Computed values

Fe_Zn in orthorhombic Ag2ZnI4 (silver zinc iodide) in Pmn21, No. 31 (site fraction 1/4) was studied in HSE06, where its calculated widest band gap in the vicinity of the Fermi level equals 3.066 eV, its calculated HOMO-LUMO gap equals 3.066 eV, its net spin magnetisation per cell equals 4 Bohr magnetons and its largest atomic spin magnetic moment equals 3.632 Bohr magnetons. Within PBEsol+D3, rhombohedral ordered Cd0.6Hg0.2Zn0.2S in R3m, No. 160 is found to have an average electron effective mass of 0.09 mₑ. Within N12-SX, the (001) surface of SrLa2SnO6 in P21/c (9.0 Å film) is found to have a calculated Eg (direct) of 3.538 eV. Within PBEsol, tetragonal ordered Zr0.75Ti0.25CoNiZn in I-42m, No. 121 (remark: doubtful: the cell and its end members may not have kept one structure) is found to have a mixing enthalpy with respect to I-4m2 TiCoNiZn and I-4m2 ZrCoNiZn of 0.517 meV/atom. Ti_Nb (3-fold site) in hexagonal NbN (niobium mononitride) in P-62m, No. 189 (site fraction 1/18) was studied in OFR2, where its N(E) within ~0.4 eV of EF equals 0.112 states/eV per atom. V_Ga (q = 0) in trigonal Sr3TaGa2O9 in P-3m1, No. 164 (30-atom supercell) was studied in r2SCAN, where its average nearest-neighbor outward relaxation at the defect site equals 0.097 Å and its maximum host-atom displacement equals 0.157 Å. Ir3Si in I4/mcm was studied in MS-PBEl, where its N(E) within ~0.4 eV of EF equals 0.574 states/eV per atom. Within r2SCAN, a two-dimensional structure of AgP2VS6 (remark: not the ground state) is found to have a largest atomic spin magnetic moment of 1.837 Bohr magnetons.